Calculated properties

Compound  System  Method  Remark  Result
reaction ZrCpCl3* → ZrCpCl2* + Cl* on Al-terminated D023-ZrAl3(110)  -  RPBE//rev-vdW-DF2  this method puts whole depositions too far uphill  reaction energy for separately adsorbed reactants and products -0.65 eV
gaseous SiMe2(OEt)2  name: diethoxydimethylsilane  binary-encounter-Bethe (BEB) theory on G0W0 levels//ωB97X-D3(BJ)  not checked against measurements  electron energy at which the ionization cross section peaks 76 eV
reaction Ru(C6H6)(chd)* → Ru(C6H6)* + chd* on Ru(10-15) precovered with 5.9 O per nm²  1.69 nm² cell, chd: 1,3-cyclohexadiene  r²SCAN+rVV10//rev-vdW-DF2  the same calculation in rev-vdW-DF2 missed its lab check on clean surfaces' barriers; the layer rearranges into a higher form than its reference, and a lower one may exist; an adsorbate's ring lies on the surface, and has nearly left its metal; the barrier may be far too high, as the path may not begin at the reactant's lowest pose; the search may have missed a lower arrangement of the layer; no saddle was found on the path  activation energy along the proposed path, from the adsorbed reactant 0.90 eV
aqueous In(OH)2(H2O)-PH2 + HF reaction (In–P cleavage, InP cluster model)  microsolvated with 1 extra explicit H₂O, c(etchant) = 1 mol L⁻¹, new group adds to the metal first  PBE0-D3(BJ)/SMD//B3LYP-D4  this method missed its lab check; includes the metal's uptake of water; the metal may hold too few waters  ΔGPC relative to isolated reactants (T = 25 °C) 22.2 kJ/mol
rhombohedral barium titanium oxide  Ba-site Sn  r²SCAN with HSE06 band edges  a further charge may be stable  highest stable charge q 2 e; lowest stable net charge 0.00 e
a-In–Ga–Zn–O with cation ratio In:Ga:Zn = 1:3:2  O atom (bonded to 3 Ga; 3.88 Å from the defect) at interstitial H (charge +1; as a hydroxyl; nearest metals Zn at 2.3 Å, Ga at 2.3 Å, Zn at 2.8 Å, Ga at 2.9 Å and Ga at 3.0 Å)  HSE06 on r²SCAN geometries  such values missed their lab check; a learned potential made the glass; includes a lasting rearrangement of the glass  C_Q (e²qQ/h) of ¹⁷O 4.84 MHz
rutile titania  defect pair of an O monovacancy and the H interstitial, charge +1, atom: O with 3 Ti at 1.84 to 2.01 Å, 3.9 Å from the defect  r²SCAN ΔSCF  such values missed their lab check; the H fills the vacancy  O 1s BE shift vs. pristine crystal 0.22 eV; initial-state O 1s binding-energy shift with respect to the pristine crystal 0.19 eV; ΔEB(O 1s) due to final-state effects (vs. the pristine host) 0.03 eV
amorphous In-Ga-Zn oxide (In:Ga:Zn = 1:4:1)  H atom (neighbours Ga at 1.74 Å (which has 3 O), Ga at 1.76 Å (3 O); nearest O at 2.68 and 2.69 Å) at an O vacancy holding one H (charge +1; as H on metal; the missing O was bonded to 1 In and 2 Ga; nearest metals Ga at 1.8 Å, Ga at 1.9 Å, In at 2.4 Å, Ga at 3.2 Å and Ga at 3.5 Å)  DFT-r2SCAN  such values missed their lab check, which had only other elements; a learned potential made the glass  ²H C_Q 0.065 MHz; η (EFG) 0.38
Si(100)-(2×1), with one F on each dimer atom  recoil ejection of SiF from the surface, kick 50° from the outward normal at a random open azimuth to the group SiF as a whole, which has 3 Si-Si bonds to the surface and whose Si lies 1.51 Å below the highest atom, 1.18 nm² cell at 0 K, one trajectory after a recoil of 7.925 eV, the departing fragment being the kicked atoms with any ligands that hung on them, less any that have broken away  r²SCAN molecular dynamics  may be off, as the trajectory didn't conserve energy well  normal kinetic energy of the departing fragment at 15.67 fs 2.60 eV; normal kinetic energy of the departing fragment at 31.3 fs 1.46 eV; normal kinetic energy of the departing fragment at 60.36 fs 0.57 eV; normal kinetic energy of the departing fragment at 96.18 fs 0.33 eV; normal kinetic energy of the departing fragment at 148.48 fs 0.16 eV; normal kinetic energy of the departing fragment at 194.25 fs 0.63 eV
SiH2F2(ads) → SiHF2(ads) + H(ads) on clean Si-terminated ZrSi2(021), axes c < a < b  -  rev-vdW-DF2  this method missed its lab check; DFT didn't follow the whole path  activation energy from the adsorbed reactant 0.23 eV; Ea,app (from the gas-phase reactant) -0.11 eV
substitutional Ga on the W site in amorphous W64B20N16  mean value over the sites sampled  DFT-r2SCAN  not checked against measurements; a learned potential made the glass; only 2 sites gave a value; sites were chosen for an easy hop of the host's atom  binding energy of the solute–V_W pair at neighbouring sites (positive = bound) 0.32 eV; vacancy exchange barrier with a neighboring W vacancy 0.22 eV; Ea(vacancy hop) − Ea(W self-hop), from barrier difference minus vacancy binding -0.99 eV
aluminum nitride  defect pair of Al-site Ge and Al-site Sc, most favourable atomic arrangement for each defect charge  DFT-r2SCAN  not checked against measurements  lowest principal elastic dipole moment at charge -1 and EF = Ev (positive sign: defect expands the lattice) 11.1 eV; elastic dipole tensor, middle principal component, q = -1, EF at VBM, positive if the defect expands the lattice 22.6 eV; highest principal component of the elastic dipole tensor, P_max (charge state -1, Fermi level at the valence band maximum, positive for expansion of the host) 25.0 eV
hydroxyl-covered (0001) face of alpha-Al2O3 with 15.3 bridged OH groups/nm²  band of the symmetric Al-O stretch of OH bonded to two Al and Hf (mixed with the symmetric Hf-O stretch of OH bonded to Hf; one mode per cell) at the reacting site before the step O-H* + O-Hf(OH)3* → (O)2Hf(OH)2* + H2O (earlier: HfCl4 binds at O-H and loses Cl as HCl, then H2O replaces the grafted group's Cl with OH, releasing HCl (three times)), simulation cell of 1.4 nm²  r²SCAN+rVV10  -  mean internuclear distance r of the bonds taking part in the stretch 1.880 angstrom; Cartesian interatomic force constant along the bond 6.2 eV/Å²
the reaction Al(CH3CH(CH2)CH3)* + H* → Al* + CH3CH(CH3)CH3* on Al/Cu-terminated η2-CuAl(001) (axes b < c < a)  -  rev-vdW-DF2  -  breaking Al-C bond distance at the TS 2.28 angstrom; transition-state C–H distance for the bond being formed 1.54 angstrom; magnitude of the imaginary vibrational wavenumber at the saddle point, slab kept rigid 1306 1/cm; Q_ads^TS (Bader, net) -0.32 e; ΔZPE‡ (forward) -0.02 eV
α-cristobalite SiO2(101) slab bearing 4.9 single silanols (≡Si-OH) per square nanometer of surface  band of the rock of CH3 bonded to Si (the 3rd highest in wavenumber of 3 such; one mode per cell) at the reacting site before the step O-SiMe3* + InMe3 → O-InMe2* + SiMe4 (earlier: SiMe3(NMe2) binds at O-H and loses NMe2 as HNMe2), simulation cell of 1.6 nm²  DFT-PBEsol  such values missed their lab check in r2SCAN+rVV10; less sure, as it couples to atoms that were held  wave number (harmonic) 640 1/cm
cubic rocksalt (B1) Al0.75Sc0.25N with zinc and zirconium substituting 4.17% and 4.17% of the cations, respectively  0 GPa, Al32Sc12Zr2Zn2N48 quasirandom supercell, single configuration  r²SCAN+rVV10  -  effective coordination number of Zr 5.9; average bond length of Zr 2.153 angstrom; effective coordination number of N 5.8; average bond length of N 2.093 angstrom
wurtzite-phase Al0.67Sc0.33N(0001) layer between two platinum (111) contacts held at the same potential  8 cation planes thick, ordered alloy with zigzag chains of the rarer cation, fcc Pt strained to fit the film, abrupt single-domain model, polarized from bottom to top, with one added H atom in the layer of cation plane 4 from the bottom, one per 55 Å², neutral cell, planes counted from the interface that the polarization points away from  r²SCAN+rVV10  not checked against measurements  DOS(EF) of cation plane 7 0.0082 per eV per cation; DOS(EF) of cation plane 8 0.017 per eV per cation
the aqueous cleavage of the Si-C bond of SiF3-CH(SiH3)2 (a cluster model of SiC or SiCO) by water  3 further explicit waters, in pure water, associative path  r²SCAN-D4/SMD//B3LYP-D4  this method missed its lab check; a structure keeps a stray imaginary mode  ΔGPC relative to isolated reactants (T = 25 °C) -63.1 kJ/mol
INT2 for Si–Ge cleavage by HF in the SiGe cluster model SiF3-Ge(SiH3)3 in aqueous solution  3 further explicit waters, etchant at 1 mol/L, associative path; at this point: with the bond broken and a new group on the center  ωB97M-V/SMD//B3LYP-D4  -  IAO partial charge of the central Si 2.17 e; IAO atomic charge on the departing Ge atom -0.59 e
magnesia  O-site C, μ_tot(q = +2) = 2 μB, μ_tot(q = +1) = 3 μB  DD-r²SCAN  one charge is never the lowest (negative U)  ε(2+/+) − Ev 2.15 eV; Ec − ε(2+/+) 6.47 eV
In-Ga-O in the amorphous phase (In:Ga at. ratio 2:1)  O atom (bonded to 4 In at 2.16 to 2.21 Å), defect-free, melt-quenched sample 8  LAK on r²SCAN geometries  such values missed their lab check; a learned potential made the glass  C_Q (e²qQ/h) of ¹⁷O -1.92 MHz
amorphous hydrogenated carbon (a-C:H) containing 36 at.% hydrogen (C96H54 model)  reaction C=C + HBr → C(Br)-CH of one molecule with one C=C bond, at one 1.34 Å bond picked as typical, with the attacked C bonded to 1 H and 2 C, and the double bond's other C to 3 C at angles of 114° and 123° to the bond  PBE0-D3(BJ) on r²SCAN+rVV10 geometries  barely checked against measurements; the glass is a bond-switching model; probably about 0.2 eV too low, to judge by coupled cluster on molecules; the highest of 2 saddles  relative TS energy ΔETS (w.r.t. the gas-phase reactant and guest-free glass) 1.60 eV
Cu_6 on TiN(111):F, with F in all sites of the next N layer  lowest-energy structure found, unreacted with the surface  r²SCAN+rVV10  this method missed its lab check; the intact adatom is only metastable; an idealized termination  energy released per atom when isolated adatoms aggregate into the cluster (positive if exothermic) 2.01 eV; ΔE for detaching one adatom to infinite separation on the surface 2.84 eV
formation of SiH* and hfac* from SiHOC(CF3)(CHC(CF3)(O))* on the (100) facet of Rh  hfac: hexafluoroacetylacetonate  harmonic transition-state theory on r²SCAN+rVV10//rev-vdW-DF2  the same calculation in rev-vdW-DF2 missed its lab check on barriers  log10 of the forward rate coefficient in s⁻¹ at 200 °C 8.2; log10 of the forward rate coefficient in s⁻¹ at 300 °C 9.0; log10 of the forward rate coefficient in s⁻¹ at 400 °C 9.6; log10 of the backward rate constant in site⁻¹ s⁻¹ at 300 °C and unit coverages 4.6